Q: What does r²SCAN give for a Zn atom (bonded to 4 O; to 5 O without the defect; 2.53 Å from the defect) at an O vacancy (charge 0; the missing O was bonded to 1 In, 1 Ga and 1 Zn; nearest metals Ga at 1.6 Å, In at 2.4 Å, Zn at 2.5 Å, Zn at 2.8 Å and In at 3.0 Å) in InGaZnO4 (amorphous, quench rate = 270 K/ps) (remark: not checked against measurements; a learned potential made the glass; it may ionize in a larger cell; with the core hole its sign may differ)?
A: The Zn 1s binding energy shift in the initial-state approximation, relative to the Zn mean in the pristine film is 0.41 eV and the initial-state Zn 1s core-level shift (CLS) from the same atom's binding energy in the pristine structure is 0.54 eV.

Task: estimate the r²SCAN result for a Zn atom (bonded to 5 O; 2.64 Å from the defect) at interstitial H (charge +1; as a hydroxyl; nearest metals Zn at 2.3 Å, In at 2.6 Å, In at 2.6 Å, Zn at 2.6 Å and In at 2.9 Å) in amorphous ternary oxide containing indium and zinc in a mole ratio of 2 to 1 (remark: not checked against measurements; a learned potential made the glass; without the cell's charged background, about 0.2 eV higher per unit of positive charge; with the core hole its sign may differ).
Answer: Zn 1s binding energy shift in the initial-state approximation, relative to the Zn mean in the pristine film -0.04 eV and initial-state Zn 1s core-level shift (CLS) from the same atom's binding energy in the pristine structure 0.15 eV

Task: estimate the r²SCAN result for a Zn atom (bonded to 3 O; 3.47 Å from the defect) at an O vacancy (charge 0; the missing O was bonded to 1 In, 1 Ga and 2 Zn; nearest metals In at 1.5 Å, Zn at 2.2 Å, Zn at 2.3 Å, Ga at 2.7 Å and Zn at 3.5 Å) in amorphous multicomponent oxide with In, Ga and Zn cations in a mole ratio of 1:1:2 (remark: not checked against measurements; a learned potential made the glass; with the core hole its sign may differ).
Answer: Zn 1s binding energy shift in the initial-state approximation, relative to the Zn mean in the pristine film 0.56 eV and initial-state Zn 1s core-level shift (CLS) from the same atom's binding energy in the pristine structure -0.30 eV

Task: estimate the r²SCAN result for a Zn atom (bonded to 4 O; 3.19 Å from the defect) at an O vacancy holding one H (charge +1; as H on metal; the missing O was bonded to 1 In and 2 Ga; nearest metals Ga at 2.1 Å, Ga at 2.4 Å, In at 2.7 Å, Zn at 3.2 Å and Zn at 3.2 Å) in amorphous multicomponent oxide with In, Ga and Zn cations in a mole ratio of 2:1:2 (remark: not checked against measurements; a learned potential made the glass; without the cell's charged background, about 0.2 eV higher per unit of positive charge; with the core hole its sign may differ).
Answer: Zn 1s binding energy shift in the initial-state approximation, relative to the Zn mean in the pristine film -0.25 eV and initial-state Zn 1s core-level shift (CLS) from the same atom's binding energy in the pristine structure -0.14 eV